Simulation summary

α-cobalt orthosilicate, (100) face
functional: RPBE
adsorption energy of C by RPBE: 3.97 eV

Sc5O2 (space group C2/c), (510) face
functional: RPBE
adsorption energy of C by RPBE: 0.13 eV

Cs5AuBi2 (space group R-3m), (0001) face
functional: RPBE
remark: relaxed again to a volume 14% larger than its try's
adsorption energy of C by RPBE: 5.20 eV

CuPt-ordered GaAlAs2, (11-20) face
functional: RPBE
adsorption energy of C by RPBE: 3.78 eV

InGa7As8 (space group F-43m), (110) face
functional: RPBE
adsorption energy of C by RPBE: 4.15 eV

Cu3NbTe2Se2 (space group Cmm2), (110) face
functional: RPBE
remark: relaxed again to a volume 12% larger than its try's
adsorption energy of C by RPBE: 4.27 eV

Ca2Zn5Si (space group Amm2), (001) surface, slab: large
functional: RPBE
adsorption energy of C by RPBE: 2.55 eV
adsorption energy of CO by RPBE: -0.65 eV
adsorption energy of C less that of CO by RPBE: 3.19 eV

In4Se5S (space group C2/m), (001) face
functional: RPBE
remark: relaxed again to a volume 12% larger than its try's
adsorption energy of C by RPBE: 4.22 eV